Calculated properties

Formula  System  Theory  Remark  Result
bare Cu(111) slab  reaction [C4H9S]* + Hf(MeCp)2Me2 → Me* + [C4H9S]Hf(MeCp)2Me (Hf(MeCp)2Me2 = dimethylbis(methylcyclopentadienyl)hafnium) at a full inhibitor layer of butanethiol (bound by BuSH → C4H9S* + ½ H2; 6.1 per nm²), less one molecule per cell,, 1.48 nm² slab cell, gas phase at 10 Pa  transition-state theory on optB88-vdW//r2SCAN+rVV10  not checked against measurements; an inhibitor lifts off the surface, over an unknown barrier; from a constrained structure, not a true saddle; the final products' energy is unknown; with estimated vibrations  log10 of the net rate per site in s⁻¹ at 150 °C, ignoring competing reactions -38.5; log10 of the net rate per site in s⁻¹ at 250 °C, ignoring competing reactions -31.6; log10 of the net rate per site in s⁻¹ at 350 °C, ignoring competing reactions -26.9
amorphous HfO2 surface bearing 6.7 OH groups per nm²  reaction O-H* + GaCl3 → O-GaCl2* + HCl at a full inhibitor layer of aniline (bound by aniline + OH* → C6H6N* + H2O; 4.2 per nm²), 1.19 nm² slab cell, gas phase at 10 Pa  transition-state theory on rev-vdW-DF2//r2SCAN+rVV10  not checked against measurements; one patch of a glass that a learned potential made; with estimated vibrations  log10 of the net rate per site in s⁻¹ at 150 °C, ignoring competing reactions -9.9; log10 of the net rate per site in s⁻¹ at 250 °C, ignoring competing reactions -8.2; log10 of the net rate per site in s⁻¹ at 350 °C, ignoring competing reactions -7.0
a-Ta2O5/O-Mo(PhEt)(PhEt·H)* with 4.7 OH nm⁻², formed via O-H* + Mo(PhEt)2 → O-Mo(PhEt)(PhEt·H)*  reaction Mo(PhEt)(PhEt·H)* + H2 → MoH(PhEt)(PhEt·H)* + H* (with that H on an atom that held the fragment), 1.27 nm² slab cell, gas phase at 10 Pa  transition-state theory on rev-vdW-DF2//r2SCAN+rVV10  not checked against measurements; a higher saddle may lie on the way; a lower path may exist; includes a rearrangement of the surface; one patch of a glass that a learned potential made; the adsorbed and transition states count from slightly different forms of the surface; the precursor's own reaction is doubtful; the product can fall back, so it assumes a further step that takes 1 s; the reference surface isn't in its lowest form; the slab has a lower form; the surface rearranged as it relaxed; with estimated vibrations  log10 of the net rate per site in s⁻¹ at 150 °C, ignoring competing reactions -20.9; log10 of the net rate per site in s⁻¹ at 250 °C, ignoring competing reactions -18.6; log10 of the net rate per site in s⁻¹ at 350 °C, ignoring competing reactions -17.0; log10 of the net rate per site in s⁻¹ at 450 °C, ignoring competing reactions -15.9
amorphous SiO2 with 4.1 OH per nm²  reaction O-H* + HfCp(NMe2)3 → O-Hf(C5H5)(NMe2)2* + HNMe2 (HfCp(NMe2)3 = (cyclopentadienyl)tris(dimethylamido)hafnium) at a full inhibitor layer of (dimethylamino)dimethyl(octyl)silane (bound by SiMe2(nOct)(NMe2) + H* → SiC10H23* + C2H7N; 2.8 per nm²), 1.45 nm² cell, gas at 10 Pa  transition-state theory on HSE06-D3(BJ)//r2SCAN+rVV10  not checked against measurements; from a constrained structure, not a true saddle; one patch of a glass that a learned potential made; the final products' energy is unknown; the slab has a lower form; with estimated vibrations  log10 of the net rate per site in s⁻¹ at 150 °C, ignoring competing reactions -53.6; log10 of the net rate per site in s⁻¹ at 250 °C, ignoring competing reactions -44.3; log10 of the net rate per site in s⁻¹ at 350 °C, ignoring competing reactions -38.0
bare Ru(0001) slab  reaction CoCp2 → Co(C5H5)* + C5H5* (CoCp2 = bis(cyclopentadienyl)cobalt) at a full inhibitor layer of bis(dimethylamino)dimethylsilane (bound by SiMe2(NMe2)2 → SiC6H17N2* + ½ H2; 1.9 per nm²), 1.57 nm² slab cell, gas phase at 10 Pa  transition-state theory on optB88-vdW//r2SCAN+rVV10  not checked against measurements; from a constrained structure, not a true saddle; the inhibitors move aside, over an unknown barrier; the product can fall back, so it assumes a further step that takes 1 s; with estimated vibrations  log10 of the net rate per site in s⁻¹ at 150 °C, ignoring competing reactions -18.5; log10 of the net rate per site in s⁻¹ at 250 °C, ignoring competing reactions -17.8; log10 of the net rate per site in s⁻¹ at 350 °C, ignoring competing reactions -17.3
clean (100)-oriented TiN surface  reaction Mo(CO)6 → Mo(CO)5* + CO* at a full inhibitor layer of aniline (bound by aniline → C6H6N* + ½ H2; 4.5 per nm²), 1.78 nm² slab cell, gas phase at 10 Pa  transition-state theory on rev-vdW-DF2//r2SCAN+rVV10  not checked against measurements; from a constrained structure, not a true saddle; the final products' energy is unknown; the inhibitors move aside, over an unknown barrier; with estimated vibrations  log10 of the net rate per site in s⁻¹ at 150 °C, ignoring competing reactions -52.9; log10 of the net rate per site in s⁻¹ at 250 °C, ignoring competing reactions -43.2; log10 of the net rate per site in s⁻¹ at 350 °C, ignoring competing reactions -36.5
bare W(110) slab  reaction [C4H7O]* + Mo(cht)(CO)3 → [C4H7O]Mo(cht)(CO)2* + CO (Mo(cht)(CO)3 = tricarbonyl(cycloheptatriene)molybdenum) at a full inhibitor layer of butanal (bound by butanal → C4H7O* + ½ H2; 4.0 per nm²), 1.48 nm² slab cell, gas phase at 10 Pa  transition-state theory on r2SCAN+rVV10  not checked against measurements; a spectator ligand has slipped on or left its metal; an unconfirmed saddle; the separated products may be too high; the top may be a constrained point on the way into the layer; with estimated vibrations  log10 of the net rate per site in s⁻¹ at 150 °C, ignoring competing reactions -21.5; log10 of the net rate per site in s⁻¹ at 250 °C, ignoring competing reactions -18.3; log10 of the net rate per site in s⁻¹ at 350 °C, ignoring competing reactions -16.1
bare Mo(110) slab  reaction MoF6 → MoF6* (between the inhibitors) at a full inhibitor layer of butanal (bound by butanal → C4H7O* + ½ H2; 5.9 per nm²), less one molecule per cell,, 1.54 nm² slab cell, gas phase at 10 Pa  transition-state theory on optB88-vdW//r2SCAN+rVV10  not checked against measurements; from a constrained structure, not a true saddle; other bonds change too; the adsorbed precursor is ionized, so this holds only at about one per cell; the top may be a constrained point on the way into the layer; with estimated vibrations  log10 of the net rate per site in s⁻¹ at 250 °C, ignoring competing reactions 4.2; log10 of the net rate per site in s⁻¹ at 400 °C, ignoring competing reactions 4.1; log10 of the net rate per site in s⁻¹ at 550 °C, ignoring competing reactions 3.1